Calculated properties

Formula; System; Theory; Remark; log10 of k in 1/s for the activated step at a temperature of 400 °C; log10 of k in 1/s for the activated step at a temperature of 600 °C; log10 of k in 1/s for the activated step at a temperature of 800 °C; log10 of k in 1/s for the activated step at a temperature of 1000 °C
otherwise H-passivated Si(001)-2×1 surface with rebonded SB steps; reaction Cl* + H* → HCl(g) (recombinative desorption) at the two atoms of the upper terrace's last dimer (Si-Cl and Si-H), 4.73 nm² cell; transition-state theory on r2SCAN+rVV10; "this method missed its lab check on barriers; a bare dimer is flat rather than buckled in some state; the products lie above the transition state"; -6.3; -1.7; 1.2; 3.2